Calculated properties

compound & space group & system & functional & remark & overall reaction energy, normalized per atom removed [eV] \\
\hline
HfF4(-111) & - & reaction Hf* + 4 F* + 3 Sn(acac)2(g) → Hf vacancy + HfF(acac)3(g) + 3 SnF(acac)(g) at a top Hf atom (originally bonded to 6 F), 1.78 nm² cell & ωB97M-V//r2SCAN+rVV10 & r2SCAN+rVV10 missed its lab check on which materials etch & 1.95 \\
(110) surface of CuCl & - & reaction Cu* + Cl* + CO(g) → Cu vacancy + CuCl(CO)(g) at a top Cu atom (originally bonded to 3 Cl), 1.60 nm² cell & ωB97M-V//r2SCAN+rVV10 & not checked against measurements; the whole slab distorted, so it may not be the real surface & 1.13 \\
α-AlF3(01-12) at the hexacoordinated surface site & - & reaction Al* + 3 F* + C2H6(g) → Al vacancy + AlF2(C2H5)(g) + HF(g) at a top Al atom (originally bonded to 6 F), 1.92 nm² cell & RPBE//r2SCAN+rVV10 & r2SCAN+rVV10 missed its lab check on which materials etch & 5.06 \\
F-covered monoclinic ZrO2(-111), 18.0 F atoms/nm² & - & reaction Zr* + 4 F* + 4 NH3(g) → Zr vacancy + Zr(NH2)4(g) + 4 HF(g) at a top Zr atom (originally bonded to 6 F; already out on the surface, 6.4 Å from its lattice site), in a rebuilt form of the surface, 1.33 nm² cell & RPBE//r2SCAN+rVV10 & r2SCAN+rVV10 missed its lab check on which materials etch; the surface has many rebuilt forms, and lower ones may exist; the surface is metastable, as it has a lower form & 6.18 \\
(001) surface of CuCl2 & - & reaction Cu* + 2 Cl* + 2 H(Me2amd)(g) → Cu vacancy + Cu(Me2amd)2(g) + 2 HCl(g) (Me2amd = N,N'-dimethylacetamidinate) at a top Cu atom (originally bonded to 4 Cl), 1.67 nm² cell & rev-vdW-DF2//r2SCAN+rVV10 & r2SCAN+rVV10 missed its lab check on which materials etch; a lower magnetic state may exist; its electronic state is in doubt & 3.57 \\
LaCl3(s) & P63/m & etch reaction LaCl3(s) + 3 H2O(g) → La(OH)3(g) + 3 HCl(g) & r2SCAN+rVV10 & - & 5.54 \\
GaF3(s) & R-3c & etch reaction GaF3(s) + DME(g) → GaF3(DME)(g) (DME = 1,2-dimethoxyethane) & ωB97M-V//r2SCAN+rVV10 & only r2SCAN+rVV10 has a lab check's verdict & 1.23 \\
(001) surface of SnF4 & - & reaction Sn* + 4 F* + 3 Hacnac(g) → Sn vacancy + SnF(acnac)3(g) + 3 HF(g) (acnac = 4-iminopent-2-en-2-olate) at a top Sn atom (originally bonded to 6 F), 1.65 nm² cell & RPBE//r2SCAN+rVV10 & r2SCAN+rVV10 missed its lab check on which materials etch & 2.42 \\
YF3(s) & Pnma & etch reaction YF3(s) + 3 HBr(g) → YBr3(g) + 3 HF(g) & r2SCAN+rVV10 & - & 4.79 \\
(100) surface of β-ZrF4 with one ZrF4 unit added & - & reaction Zr* + 4 F* + NH3(g) → ZrF3(NH2)(g) + HF(g) at the added Zr atom (originally bonded to 6 F), 1.54 nm² cell & HSE06-D3(BJ)//r2SCAN+rVV10 & r2SCAN+rVV10 missed its lab check on which materials etch & 2.81 \\
sixfold-coordinated site on ScF3(100) & - & reaction Sc* + 3 F* + 3 H(Me2amd)(g) → Sc vacancy + Sc(Me2amd)3(g) + 3 HF(g) (Me2amd = N,N'-dimethylacetamidinate) at a top Sc atom (originally bonded to 6 F), 1.62 nm² cell & HSE06-D3(BJ)//r2SCAN+rVV10 & r2SCAN+rVV10 missed its lab check on which materials etch; includes a rearrangement of the surface; the vacancy's form may be peculiar to r2SCAN+rVV10 & 5.95 \\
bulk InF3 & R-3c & etch reaction InF3(s) + THF(g) → InF3(THF)(g) & rev-vdW-DF2//r2SCAN+rVV10 & only r2SCAN+rVV10 has a lab check's verdict & 1.72 \\
MgF2(110) & - & reaction Mg* + 2 F* + 2 Si(CH3)3(OCH3)(g) → Mg vacancy + Mg(OCH3)2(g) + 2 SiF(CH3)3(g) at a top Mg atom (originally bonded to 5 F), 1.58 nm² cell & RPBE//r2SCAN+rVV10 & r2SCAN+rVV10 missed its lab check on which materials etch & 4.58 \\
fluorinated rutile SnO2(110) (9.3 F/nm²) & - & reaction Sn* + 4 F* + 2 NH3(g) → Sn vacancy + SnF2(NH2)2(g) + 2 HF(g) at a top Sn atom (originally bonded to 5 O and 1 F), 1.29 nm² cell & ωB97M-V//r2SCAN+rVV10 & r2SCAN+rVV10 missed its lab check on which materials etch; sensitive to the slab's thickness & 6.66 \\
adsorbate-free MgO(100) & - & reaction Mg* + 2 HCl(g) + PEt3(g) → Mg vacancy holding 2 H + MgCl2(PEt3)(g) at a top Mg atom (originally bonded to 5 O), 1.41 nm² cell & HSE06-D3(BJ)//r2SCAN+rVV10 & not checked against measurements & -0.07 \\
CaF2(111) & - & reaction Ca* + 2 F* + HCOOH(g) → Ca vacancy + CaF(HCOO)(g) + HF(g) at a top Ca atom (originally bonded to 7 F), 1.52 nm² cell & rev-vdW-DF2//r2SCAN+rVV10 & r2SCAN+rVV10 missed its lab check on which materials etch & 5.56 \\
LaF3(s) & P-3c1 & etch reaction LaF3(s) + 2 NH3(g) → LaF(NH2)2(g) + 2 HF(g) & ωB97M-V//r2SCAN+rVV10 & only r2SCAN+rVV10 has a lab check's verdict & 7.81 \\
amorphous HfOF2 (a-HfOF2) & - & reaction Hf* + 4 F* + 2 HI(g) → Hf vacancy + HfF2I2(g) + 2 HF(g) at a top Hf atom (originally bonded to 6 F), 1.39 nm² cell & rev-vdW-DF2//r2SCAN+rVV10 & r2SCAN+rVV10 missed its lab check on which materials etch; one site of one small amorphous model & 2.98 \\
fluorinated bixbyite In2O3(111), with 3.4 F per nm² & - & reaction In* + 3 F* + 3 HI(g) → In vacancy + InI3(g) + 3 HF(g) at a top In atom (originally bonded to 3 O and 3 F), 1.78 nm² cell & r2SCAN+rVV10 & this method missed its lab check on which materials etch & 3.76 \\
(10-14) surface of MnCl2 & - & reaction Mn* + 2 Cl* + 2 H2O(g) → Mn vacancy + Mn(OH)2(g) + 2 HCl(g) at a top Mn atom (originally bonded to 5 Cl), 1.58 nm² cell & r2SCAN+rVV10 & this method missed its lab check on which materials etch & 4.60 \\